Relaxed structures from a DFT study of these cases:
- an O vacancy with Mg in place of Hf beside it near the interface of amorphous HfO2 on amorphous In2O3
- an O vacancy near the interface of amorphous HfO2 on amorphous In2O3

They can include metastable forms and reference structures, such as a clean host or a free molecule. Learned potentials proposed many of the starting structures, and made any amorphous part.

A periodic cell (Hf39In52MgO157), relaxed in HSE06:
249
Lattice="11 0 0 0 11 0 0 0 26.2338" pbc="T T T"
O 10.881 9.54 0.059
Hf 5.381 5.669 0.215
Hf 7.692 8.21 0.248
O 5.804 9.574 0.261
O 10.919 4.579 0.363
O 9.488 7.246 0.351
In 9.798 0.266 0.646
O 1.039 0.906 0.56
O 3.704 6.627 0.564
O 7.707 0.903 0.742
In 1.665 5.744 0.8
O 2.657 3.748 0.996
O 2.752 9.769 1.141
In 5.694 0.463 1.37
In 0.703 2.938 1.374
In 4.292 8.426 1.465
O 3.751 1.379 1.584
O 6.353 7.351 1.624
O 8.65 9.431 1.685
O 9.869 2.01 1.894
In 7.917 2.942 1.981
O 5.475 4.803 2.023
In 10.692 8.437 1.96
O 1.443 7.337 2.226
In 2.1 0.249 2.455
O 6.067 2.178 2.576
In 4.154 3.247 2.617
O 0.89 4.789 2.807
O 8.156 4.779 3.115
O 0.231 10.227 3.116
O 5.637 10.32 3.192
O 1.303 2.034 3.284
In 7.473 9.336 3.341
In 6.383 6.117 3.385
O 4.242 7.71 3.471
In 10.105 5.432 3.601
O 9.948 7.501 3.727
In 10.246 1.564 3.939
In 2.392 6.647 3.897
O 8.215 2.105 4.028
O 3.407 4.733 4.119
In 6.306 1.118 4.491
O 4.243 2.272 4.535
O 7.159 7.701 4.459
O 2.716 10.65 4.46
In 1.539 3.732 4.584
O 10.379 3.555 4.785
In 4.313 9.249 4.941
O 7.934 10.585 4.882
In 0.87 9.741 5.094
In 8.115 3.811 5.264
O 6.277 5.229 5.346
O 2.287 8.164 5.449
O 1.175 5.7 5.535
In 8.931 7.598 5.617
O 10.724 0.563 5.663
O 9.148 5.57 5.704
In 4.704 3.906 5.766
O 5.124 0.063 5.99
In 3.197 1.08 6.002
O 6.613 2.626 6.099
O 1.786 2.693 6.37
O 10.383 8.947 6.426
In 9.03 10.653 6.59
O 4.831 8.276 6.7
In 10.698 4.869 6.949
In 2.443 6.734 7.045
In 5.938 6.509 7.077
O 4.099 5.408 7.17
O 7.638 7.898 7.232
O 1.938 0.032 7.407
O 4.203 2.519 7.405
In 0.366 1.614 7.524
O 9.743 3.053 7.522
In 5.981 1.439 7.684
O 7.467 10.928 7.922
O 1.498 5.011 8.13
In 5.987 9.367 8.127
O 10.137 6.415 8.28
O 10.179 0.053 8.355
In 2.934 3.659 8.546
In 0.268 9.168 8.497
O 7.319 5.045 8.601
O 1.682 7.668 8.716
O 4.736 0.006 8.819
In 8.294 6.981 9.024
O 5.908 7.446 9.074
In 8.691 3.397 9.337
In 2.717 0.364 9.388
O 1.548 2.184 9.367
O 6.603 2.331 9.508
O 9.525 8.765 9.652
In 0.634 5.984 9.767
In 8.729 10.758 9.955
O 10.367 4.347 10.104
In 6.022 4.419 10.138
O 1.357 10.034 10.129
O 4.021 4.218 10.175
O 6.754 9.847 10.273
O 9.361 1.726 10.624
In 5.706 0.655 10.678
In 0.358 2.871 11.125
O 7.927 7.067 11.118
In 5.744 7.86 11.073
O 3.725 0.841 11.205
O 7.752 4.073 11.329
In 2.005 8.635 11.44
O 1.639 4.829 11.519
O 0.425 7.229 11.471
O 3.625 7.479 11.536
In 9.578 8.124 11.735
O 5.716 5.806 11.75
In 3.646 5.325 12.04
O 9.121 10.111 12.075
O 6.869 0.911 12.323
In 8.309 2.428 12.446
In 7.73 5.645 12.72
O 1.106 1.735 12.75
In 3.198 1.898 12.879
O 10.189 3.663 12.904
O 5.851 8.782 12.897
In 0.263 5.478 13.032
O 4.406 3.503 13.091
O 1.265 9.654 13.094
O 9.508 6.759 13.412
In 7.293 10.14 13.358
In 10.519 10.761 13.538
O 9.335 1.443 14.001
O 7.189 3.292 14.18
O 4.019 5.881 14.174
Mg 5.356 7.443 14.214
O 1.456 4.087 14.333
O 3.787 0.724 14.47
O 6.654 5.907 14.478
Hf 0.177 2.623 14.583
O 9.264 9.369 14.613
O 0.863 6.526 14.748
Hf 5.35 4.142 14.793
In 2.273 10.285 14.794
O 6.975 0.216 15.143
O 0.62 0.564 15.183
Hf 10.4 7.811 15.368
O 6.875 8.393 15.373
Hf 7.975 2.041 15.644
Hf 2.49 5.528 15.574
O 9.64 3.445 15.697
O 1.083 8.857 15.799
O 3.586 3.776 15.938
Hf 4.884 0.523 16.242
O 9.173 6.266 16.243
O 5.889 2.464 16.259
O 3.689 9.795 16.27
Hf 7.189 6.731 16.459
O 3.32 7.062 16.543
Hf 8.028 9.838 16.531
O 9.19 0.601 16.611
O 0.894 2.474 16.631
O 5.774 5.229 16.657
O 9.741 8.771 17.065
Hf 9.367 4.539 17.345
Hf 0.107 0.795 17.418
O 1.756 4.985 17.417
Hf 2.383 8.532 17.37
O 8.007 3.055 17.528
O 6.264 10.661 17.457
O 3.573 1.111 17.616
Hf 2.574 3.083 17.66
O 7.265 8.229 17.79
Hf 6.245 3.899 18.022
O 1.212 10.264 18.139
O 0.76 7.398 18.152
O 7.678 5.497 18.283
O 4.414 3.365 18.575
O 10.618 4.398 18.821
O 8.509 10.164 18.86
O 10.056 1.535 19.039
O 1.488 1.638 18.974
Hf 10.241 8.595 19.051
Hf 6.53 9.642 19.168
Hf 1.26 5.771 19.339
O 3.178 8.988 19.271
Hf 2.875 0.109 19.433
O 2.133 3.837 19.657
O 3.19 6.16 19.702
O 5.778 7.89 19.71
O 9.072 7.23 19.893
O 4.945 10.79 19.871
O 6.121 4.479 20.077
Hf 0.239 2.895 20.151
Hf 7.146 6.407 20.226
Hf 8.936 0.538 20.437
Hf 4.082 3.692 20.53
O 10.507 9.99 20.473
O 7.207 1.803 20.606
O 0.483 7.537 20.644
Hf 3.986 7.595 20.667
O 3.637 1.702 20.827
O 7.155 10.265 21.08
O 0.299 4.952 21.174
O 9.599 2.444 21.34
O 8.409 5.157 21.328
O 1.979 10.706 21.277
Hf 5.603 0.795 21.507
O 5.449 6.518 21.66
Hf 7.439 3.487 21.847
Hf 9.89 6.562 21.869
Hf 0.866 9.118 21.893
O 1.093 2.469 22.015
O 3.184 4.699 22.002
O 7.795 7.6 21.993
O 5.372 2.874 22.13
O 2.758 8.011 22.205
O 9.247 0.144 22.418
O 9.996 8.527 22.717
O 4.281 10.937 22.74
Hf 2.512 1.092 22.828
Hf 8.009 9.566 22.916
Hf 1.309 4.478 23.009
O 0.578 6.459 23.24
Hf 10.242 1.759 23.276
O 6.5 4.732 23.293
Hf 6.57 6.758 23.434
O 8.23 2.744 23.499
O 6.785 0.288 23.566
Hf 4.442 4.417 23.621
O 6.151 8.798 23.671
O 0.832 0.533 23.775
O 3.017 2.832 23.834
O 9.124 6.289 23.92
O 10.748 3.64 23.973
O 1.134 8.985 23.959
O 4.657 6.4 24.226
Hf 2.619 7.298 24.191
O 2.52 5.236 24.448
Hf 5.035 10.317 24.558
Hf 10.432 7.866 24.765
O 8.562 9.038 24.835
O 3.147 0.473 24.868
O 9.387 1.119 25.031
O 3.503 8.959 24.982
Hf 7.447 1.748 25.092
In 9.378 4.684 25.246
O 4.926 3.938 25.544
O 6.927 6.582 25.492
O 5.476 1.188 25.563
Hf 1.77 10.18 25.582
O 1.19 7.264 25.685
In 3.534 2.302 25.878
O 7.882 3.553 26.154

A periodic cell (Hf39In52MgO157, charge -1, net moment 1 μB), relaxed in HSE06:
249
Lattice="11 0 0 0 11 0 0 0 26.2338" pbc="T T T"
O 10.897 9.533 0.062
Hf 7.714 8.193 0.248
Hf 5.431 5.644 0.257
O 9.51 7.228 0.331
O 5.821 9.548 0.265
O 10.964 4.568 0.372
In 9.828 0.266 0.632
O 1.062 0.894 0.572
O 3.755 6.598 0.584
O 7.74 0.883 0.733
In 1.705 5.743 0.762
O 2.695 3.735 0.999
O 2.776 9.756 1.139
In 5.731 0.441 1.375
In 0.742 2.933 1.396
In 4.318 8.411 1.477
O 3.784 1.36 1.595
O 6.406 7.308 1.648
O 8.658 9.395 1.705
O 9.896 1.997 1.898
In 7.952 2.936 2.007
O 5.529 4.758 2.046
In 10.694 8.418 1.969
O 1.452 7.325 2.195
In 2.125 0.225 2.465
O 6.109 2.142 2.592
In 4.188 3.211 2.641
O 0.958 4.792 2.83
O 8.259 4.803 2.972
O 0.233 10.225 3.127
O 5.653 10.292 3.191
O 1.34 2.014 3.287
In 6.542 6.015 3.398
In 7.471 9.283 3.359
O 4.214 7.717 3.462
In 10.143 5.392 3.613
O 9.99 7.478 3.756
In 10.275 1.513 3.929
In 2.392 6.603 3.868
O 8.249 2.111 4.072
O 3.449 4.689 4.13
In 6.326 1.083 4.511
O 7.186 7.648 4.486
O 2.699 10.64 4.49
O 4.28 2.22 4.562
In 1.578 3.7 4.609
O 10.433 3.505 4.76
O 7.933 10.559 4.889
In 4.287 9.208 4.953
In 0.855 9.701 5.109
O 6.383 5.145 5.37
O 2.282 8.139 5.413
In 8.28 3.651 5.512
O 1.226 5.666 5.548
O 10.703 0.53 5.681
O 9.207 5.524 5.692
In 8.959 7.553 5.651
In 4.766 3.872 5.769
In 3.2 1.03 6.05
O 5.117 10.992 6.012
O 6.639 2.538 6.15
O 1.776 2.633 6.393
O 10.376 8.925 6.452
In 9.013 10.595 6.618
O 4.796 8.199 6.712
In 10.749 4.906 6.994
In 2.54 6.743 7.027
In 5.995 6.462 7.092
O 4.157 5.374 7.156
O 7.647 7.88 7.257
O 4.203 2.491 7.396
O 9.633 3.08 7.406
In 0.34 1.579 7.521
O 1.906 10.961 7.472
In 5.958 1.388 7.719
O 7.443 10.873 7.949
O 1.553 5.002 8.122
In 5.919 9.339 8.149
O 10.126 6.425 8.304
O 10.162 0.051 8.382
In 2.925 3.59 8.561
O 7.313 5.073 8.586
O 1.684 7.665 8.634
In 0.299 9.177 8.575
O 4.676 10.989 8.834
In 8.301 7.027 9.092
O 5.892 7.443 9.105
O 1.516 2.127 9.348
In 8.665 3.402 9.32
In 2.657 0.281 9.477
O 6.579 2.343 9.508
In 0.683 5.98 9.746
O 9.539 8.791 9.701
O 10.425 4.27 9.949
In 8.668 10.749 9.979
In 6.007 4.45 10.122
O 4.013 4.218 10.157
O 1.356 9.941 10.327
O 6.663 9.866 10.3
O 9.294 1.738 10.609
In 5.653 0.689 10.695
In 0.347 2.851 11.107
In 5.671 7.892 11.106
O 3.684 0.926 11.209
O 7.916 7.173 11.167
O 7.762 4.138 11.299
O 0.408 7.118 11.431
O 1.634 4.746 11.505
O 3.524 7.464 11.557
O 5.689 5.828 11.718
In 9.634 8.195 11.823
In 1.89 8.632 11.839
In 3.619 5.334 12.027
O 8.933 10.179 12.077
O 6.757 1 12.367
In 8.252 2.474 12.425
O 1.095 1.696 12.721
In 7.685 5.715 12.715
In 3.173 1.973 12.901
O 10.192 3.643 12.852
O 5.716 8.815 12.934
In 0.236 5.464 12.998
O 4.423 3.545 13.078
O 0.229 8.97 13.251
O 9.472 6.715 13.413
In 7.146 10.187 13.367
In 10.276 10.772 13.624
O 9.267 1.525 14.008
O 7.188 3.378 14.181
O 3.977 5.892 14.166
O 1.469 4.061 14.296
Mg 5.225 7.52 14.316
O 3.772 0.824 14.502
Hf 0.179 2.611 14.549
O 6.601 5.985 14.467
O 8.947 9.408 14.644
In 2.319 10.254 14.633
O 0.825 6.487 14.747
Hf 5.339 4.204 14.79
O 0.605 0.515 15.091
O 6.904 0.299 15.169
Hf 10.452 7.927 15.183
O 6.63 8.448 15.489
Hf 7.955 2.113 15.649
Hf 2.463 5.531 15.563
O 9.685 3.503 15.682
O 1.168 8.876 15.727
O 3.58 3.799 15.932
Hf 4.887 0.542 16.239
O 9.165 6.376 16.206
O 5.898 2.534 16.284
O 3.687 9.854 16.256
Hf 7.175 6.79 16.437
O 3.325 7.078 16.5
Hf 8.023 9.883 16.516
O 9.181 0.665 16.578
O 0.939 2.419 16.577
O 5.765 5.282 16.656
O 9.852 8.918 16.964
Hf 9.39 4.638 17.293
Hf 2.408 8.57 17.325
Hf 0.104 0.79 17.4
O 1.742 4.987 17.406
O 8.039 3.141 17.504
O 6.256 10.685 17.49
O 3.616 1.146 17.662
Hf 2.583 3.089 17.652
O 7.426 8.272 17.801
Hf 6.255 3.945 18.003
O 0.778 7.429 18.133
O 1.242 10.287 18.112
O 7.675 5.552 18.27
O 4.414 3.433 18.562
O 10.615 4.426 18.796
O 8.539 10.221 18.843
O 10.07 1.548 19.024
O 1.489 1.657 18.958
Hf 10.231 8.613 18.976
O 3.188 9.011 19.242
Hf 6.57 9.65 19.161
Hf 1.262 5.799 19.323
Hf 2.892 0.126 19.415
O 5.794 7.877 19.612
O 2.138 3.855 19.652
O 3.193 6.182 19.686
O 9.096 7.243 19.883
O 4.957 10.757 19.905
Hf 0.244 2.921 20.128
O 6.144 4.484 20.081
Hf 7.168 6.418 20.206
Hf 8.961 0.55 20.428
O 10.525 9.98 20.429
Hf 4.094 3.699 20.521
O 7.223 1.804 20.605
O 0.497 7.534 20.622
Hf 4.005 7.629 20.614
O 3.661 1.711 20.806
O 7.188 10.266 21.076
O 0.305 4.96 21.163
O 9.615 2.457 21.329
O 8.429 5.166 21.315
O 1.984 10.727 21.27
Hf 5.622 0.796 21.508
O 5.473 6.571 21.618
Hf 7.448 3.5 21.832
Hf 9.909 6.572 21.847
Hf 0.877 9.121 21.853
O 1.107 2.484 22.003
O 3.205 4.711 21.999
O 7.816 7.607 21.993
O 5.385 2.877 22.129
O 2.781 8.039 22.162
O 9.286 0.145 22.409
O 10.016 8.535 22.702
O 4.294 10.959 22.75
Hf 2.518 1.1 22.825
Hf 8.037 9.573 22.911
Hf 1.324 4.485 22.996
O 0.628 6.481 23.208
Hf 10.258 1.779 23.266
O 6.5 4.755 23.266
Hf 6.551 6.78 23.409
O 8.235 2.748 23.486
O 6.805 0.294 23.563
Hf 4.452 4.417 23.624
O 6.165 8.816 23.659
O 0.847 0.567 23.788
O 3.038 2.832 23.836
O 9.184 6.291 23.922
O 1.15 9.008 23.931
O 10.762 3.659 23.969
Hf 2.63 7.304 24.137
O 4.642 6.418 24.169
O 2.525 5.237 24.453
Hf 5.049 10.319 24.557
Hf 10.456 7.873 24.748
O 8.58 9.036 24.833
O 3.163 0.471 24.88
O 9.409 1.131 25.022
O 3.517 8.955 24.962
Hf 7.471 1.755 25.09
In 9.409 4.702 25.271
O 4.955 3.941 25.543
O 6.922 6.587 25.474
O 5.501 1.181 25.573
Hf 1.792 10.166 25.582
O 1.222 7.28 25.66
In 3.563 2.293 25.884
O 7.909 3.55 26.154

A periodic cell (Hf39In52MgO157, charge -2), relaxed in HSE06:
249
Lattice="11 0 0 0 11 0 0 0 26.2338" pbc="T T T"
O 10.9 9.532 0.07
Hf 7.719 8.188 0.245
Hf 5.437 5.643 0.258
O 9.509 7.221 0.321
O 5.818 9.549 0.267
O 10.971 4.567 0.378
In 9.832 0.27 0.617
O 1.066 0.893 0.575
O 3.761 6.596 0.587
O 7.745 0.878 0.723
In 1.71 5.748 0.759
O 2.7 3.735 0.999
O 2.779 9.755 1.139
In 5.738 0.441 1.376
In 0.749 2.934 1.405
In 4.323 8.41 1.478
O 3.788 1.359 1.598
O 6.413 7.301 1.642
O 8.667 9.388 1.705
O 9.901 1.992 1.892
In 7.962 2.941 2.007
O 5.536 4.758 2.047
In 10.704 8.426 1.981
O 1.462 7.333 2.193
In 2.131 0.223 2.468
O 6.118 2.145 2.582
In 4.192 3.214 2.643
O 0.977 4.801 2.835
O 8.28 4.818 2.936
O 0.241 10.23 3.152
O 5.673 10.295 3.19
O 1.351 2.014 3.289
In 6.566 6.01 3.394
In 7.489 9.285 3.367
O 4.223 7.722 3.461
In 10.154 5.38 3.619
O 9.996 7.464 3.748
In 10.278 1.486 3.919
In 2.398 6.602 3.87
O 8.255 2.115 4.065
O 3.453 4.69 4.134
In 6.345 1.09 4.507
O 7.206 7.644 4.485
O 2.72 10.645 4.487
O 4.301 2.229 4.558
In 1.575 3.704 4.623
O 10.434 3.485 4.722
O 7.963 10.565 4.887
In 4.305 9.211 4.956
In 0.888 9.721 5.151
O 6.415 5.141 5.361
O 2.306 8.137 5.41
In 8.328 3.628 5.546
O 1.228 5.663 5.563
In 8.986 7.543 5.649
O 10.704 0.534 5.689
O 9.245 5.514 5.713
In 4.791 3.88 5.766
O 5.137 0.005 5.997
In 3.221 1.041 6.048
O 6.663 2.537 6.152
O 1.786 2.639 6.401
O 10.396 8.916 6.452
In 9.028 10.57 6.633
O 4.833 8.213 6.712
In 2.564 6.737 7.026
In 10.768 4.936 7.068
O 4.191 5.39 7.136
In 6.029 6.469 7.083
O 7.684 7.874 7.253
O 4.223 2.502 7.386
O 9.653 3.088 7.398
O 1.928 10.963 7.439
In 0.352 1.566 7.524
In 5.97 1.38 7.712
O 7.455 10.866 7.95
O 1.59 5.019 8.15
In 5.935 9.335 8.175
O 10.18 0.033 8.39
O 10.163 6.468 8.356
In 2.927 3.566 8.566
O 7.34 5.063 8.579
O 1.713 7.672 8.612
In 0.301 9.147 8.628
O 4.679 10.985 8.816
In 8.307 7.027 9.113
O 5.938 7.427 9.101
O 1.523 2.107 9.337
In 8.687 3.405 9.328
In 2.658 0.25 9.476
O 6.586 2.336 9.497
O 9.533 8.792 9.725
In 0.754 6.02 9.799
O 10.467 4.275 9.905
In 8.677 10.743 10.004
O 4.024 4.212 10.144
In 6.02 4.438 10.111
O 1.388 9.905 10.339
O 6.656 9.865 10.3
O 9.303 1.736 10.595
In 5.658 0.695 10.685
In 0.365 2.863 11.101
In 5.656 7.859 11.111
O 3.696 0.965 11.176
O 7.915 7.169 11.181
O 7.78 4.122 11.28
O 3.535 7.419 11.437
O 1.634 4.745 11.503
O 0.484 7.17 11.482
O 5.712 5.793 11.72
In 9.645 8.171 11.847
In 3.624 5.345 12.009
In 2.015 8.732 11.995
O 8.916 10.181 12.092
O 6.749 1.006 12.366
In 8.263 2.464 12.416
O 1.122 1.73 12.707
In 7.673 5.686 12.728
O 10.197 3.624 12.833
In 3.19 1.969 12.897
O 5.704 8.796 12.939
In 0.236 5.465 13.009
O 4.419 3.562 13.075
O 9.45 6.626 13.402
O 0.02 8.869 13.362
In 7.118 10.186 13.366
In 10.215 10.726 13.704
O 9.249 1.522 14.012
O 7.185 3.398 14.168
O 3.949 5.903 14.159
O 1.456 4.067 14.299
Mg 5.183 7.534 14.346
In 2.379 10.148 14.447
O 3.782 0.864 14.513
Hf 0.185 2.591 14.525
O 6.573 5.994 14.48
O 8.813 9.395 14.678
Hf 5.326 4.212 14.787
O 0.789 6.466 14.798
O 0.605 0.506 15.07
O 6.865 0.315 15.178
Hf 10.447 7.933 15.187
Hf 7.938 2.124 15.64
Hf 2.448 5.529 15.565
O 6.521 8.446 15.559
O 9.685 3.502 15.672
O 1.146 8.893 15.725
O 3.568 3.799 15.933
Hf 4.853 0.532 16.214
O 9.128 6.386 16.217
O 3.67 9.85 16.206
O 5.892 2.556 16.281
Hf 7.138 6.797 16.449
O 3.304 7.079 16.502
Hf 7.985 9.897 16.531
O 9.159 0.673 16.57
O 0.934 2.41 16.567
O 5.734 5.288 16.672
O 9.848 8.978 16.966
Hf 9.383 4.643 17.271
Hf 2.388 8.599 17.276
Hf 0.098 0.769 17.359
O 1.736 4.981 17.412
O 8.032 3.152 17.496
O 6.225 10.683 17.506
Hf 2.573 3.079 17.642
O 3.602 1.134 17.666
O 7.453 8.274 17.826
Hf 6.241 3.942 17.995
O 0.754 7.429 18.128
O 1.223 10.283 18.129
O 7.656 5.55 18.278
O 4.404 3.421 18.564
O 10.602 4.428 18.789
O 8.512 10.244 18.853
O 10.068 1.538 19.01
O 1.48 1.655 18.951
Hf 10.217 8.619 18.958
O 3.172 9.01 19.227
Hf 6.555 9.652 19.166
Hf 1.25 5.803 19.308
Hf 2.875 0.124 19.405
O 5.778 7.869 19.593
O 2.125 3.851 19.651
O 3.184 6.167 19.692
O 9.096 7.238 19.887
O 4.937 10.747 19.921
Hf 0.234 2.918 20.108
O 6.129 4.483 20.085
Hf 7.161 6.42 20.19
Hf 8.955 0.556 20.418
O 10.508 9.976 20.426
Hf 4.077 3.705 20.515
O 7.21 1.807 20.604
O 0.495 7.536 20.623
Hf 3.987 7.636 20.591
O 3.651 1.715 20.811
O 7.171 10.271 21.086
O 0.292 4.965 21.162
O 9.608 2.462 21.318
O 8.415 5.173 21.317
O 1.972 10.732 21.273
Hf 5.609 0.8 21.505
O 5.463 6.585 21.61
Hf 7.43 3.506 21.826
Hf 9.903 6.575 21.836
Hf 0.867 9.123 21.845
O 1.096 2.488 22
O 3.193 4.712 22.003
O 7.81 7.617 21.992
O 5.372 2.881 22.133
O 2.778 8.046 22.155
O 9.282 0.15 22.406
O 10.011 8.537 22.701
Hf 2.509 1.104 22.822
O 4.289 10.965 22.757
Hf 8.034 9.578 22.908
Hf 1.313 4.491 22.988
O 0.631 6.489 23.203
Hf 10.253 1.788 23.254
O 6.488 4.761 23.263
Hf 6.533 6.788 23.394
O 8.225 2.75 23.477
O 6.805 0.295 23.575
Hf 4.442 4.418 23.623
O 6.163 8.821 23.664
O 0.841 0.578 23.79
O 3.033 2.831 23.84
O 9.191 6.293 23.919
O 1.145 9.015 23.927
O 10.754 3.667 23.967
Hf 2.624 7.306 24.123
O 4.628 6.423 24.159
O 2.514 5.239 24.453
Hf 5.047 10.323 24.559
Hf 10.455 7.873 24.742
O 8.584 9.043 24.834
O 3.16 0.471 24.884
O 9.41 1.142 25.016
O 3.514 8.955 24.958
Hf 7.47 1.759 25.085
In 9.412 4.713 25.278
O 4.953 3.945 25.543
O 6.915 6.593 25.463
O 5.499 1.186 25.576
Hf 1.794 10.163 25.581
O 1.224 7.285 25.657
In 3.563 2.293 25.886
O 7.912 3.555 26.152
